Computed values

FeCoSi in Pnma, at 5 GPa by HISS (remark: doubtful: the run may have ended in a false, metastable or unconverged electronic or spin state) -> net magnetization 1.23 μ_B/atom
Mn3Si in Fm-3m, -0.5% biaxial strain in the (001) plane by MVS -> net magnetization 1.75 μ_B/atom